DFT results

hexagonal WSi2 (space group P6222), Rh_{Si} defect, substitution level 1/18 / optB86b-vdW (remark: doubtful: it includes the strain energy of another functional's geometry) / energy of substitution 0.07 eV